Task: estimate the r²SCAN result for CuIn2WO4 (P4/nmm).
Answer: ρ 6.13 g cm⁻³, energy above the lowest-energy combination of other phases 299 meV per atom, cohesive energy 4.78 eV atom⁻¹ and total density of states (TDOS) at EF 0.15 per eV per atom

Task: estimate the r²SCAN result for triclinic BaHgGe2O6 (No. 2) (no spin).
Answer: ρ 6.30 g cm⁻³ and cohesive energy 4.58 eV atom⁻¹

Q: What does r²SCAN give for monoclinic In5C3 (No. 5)?
A: The ρ is 6.13 g cm⁻³, the cohesive energy is 4.33 eV atom⁻¹ and the total density of states (TDOS) at EF is 0.28 per eV per atom.

Q: What does r2SCAN+rVV10 give for tetragonal Ta3Sb4 (No. 139)?
A: The ρ is 10.12 g cm⁻³, the energy above the lowest-energy combination of other phases is 220 meV per atom, the cohesive energy is 5.16 eV atom⁻¹ and the total density of states (TDOS) at EF is 0.33 per eV per atom.

Task: estimate the r²SCAN result for hexagonal thulium sesquisulfide (No. 193).
Answer: ρ 5.34 g cm⁻³ and energy above the lowest-energy combination of other phases 114 meV per atom
In the lab, Tm2S3 (phase not stated) shows a density of 6.27 g/cm³ (pycnometry).

Task: estimate the r²SCAN result for trigonal TaOsC (No. 143).
Answer: ρ 17.10 g cm⁻³, energy above the lowest-energy combination of other phases 149 meV per atom, cohesive energy 8.21 eV atom⁻¹ and total density of states (TDOS) at EF 0.40 per eV per atom

Q: What does r2SCAN+U give for Mn6W2O9 (P-31m)?
A: The ρ is 7.16 g cm⁻³ and the energy above the lowest-energy combination of other phases is 154 meV per atom.

Task: estimate the r²SCAN result for Zr3MoN6 (Cmc21).
Answer: ρ 6.06 g cm⁻³, energy above the lowest-energy combination of other phases 19 meV per atom and cohesive energy 6.52 eV atom⁻¹